DFT results

NiPo [P4/nmm] by r2SCAN+rVV10 → net magnetic moment μ 0.00 μB/atom